First-principles data

Within SevenNet-0 (machine-learned potential), PbTi2SnO6 (#123) (remark: without LO-TO splitting) is found to have a highest-frequency Γ mode without LO–TO splitting of 663 1/cm. Ti4ZnSiC2 (#187) was studied in PBEsol, where its average DOS within approximately ±0.2 eV of the Fermi level equals 0.486 states/eV per atom. CdZn3Te4 (Pm) was studied in PBE, where its calculated minimum direct energy gap equals 1.085 eV. Within PBE, Pt3PdSi4 (#6) (-2% uniaxial strain along [100]) is found to have an average volume per atom of 15.2 Å3/atom. Within MS2, In7BAs8 (Pmm2) is found to have an average volume per atom of 26.2 Å3/atom. FeMn2PtNi4 (#99) was studied in MACE-MPA-0 (machine-learned potential), where its C44 equals 119.8 GPa, its isotropic Poisson ratio (VRH) equals 0.260, its aggregate compressional wave velocity V_P equals 5.087 km s⁻¹, its aggregate shear-wave velocity V_S equals 2.898 km s⁻¹ and its θ_D from the mean sound velocity equals 418.2 K. FePt2Ni (P4/mmm) was studied in r²SCAN (remark: doubtful: it includes the strain energy of another functional's geometry), where its formation energy from the elements equals -0.24 eV per atom. Within rev-vdW-DF2, ordered W0.75Mo0.25Se2 (#25) (+1.5% biaxial strain in the (010) plane) is found to have a longest Se–neighbour distance in the first coordination sphere of 2.556 Å and a strain perpendicular to the (010) plane of -0.686 %.